First-principles data

Task: estimate the DFT-r2SCAN result for ZrPb5BaO8 (space group Immm).
Answer: harmonic average of the effective mass of holes over crystal directions 0.399 m_0

Task: estimate the mBEEF result for CoKO2 (space group P6_3/mmc).
Answer: harmonic average of the effective mass of holes over crystal directions 3.807 m_0

Task: estimate the r2SCAN+D4 result for C8H10N14O4 (space group P-1) (+2% biaxial strain in the (001) plane).
Answer: harmonic average of the effective mass of holes over crystal directions 2.075 m_0

Task: estimate the DFT-PBEsol result for Ca2GeSe4 (space group P2_1/m).
Answer: harmonic average of the effective mass of holes over crystal directions 0.388 m_0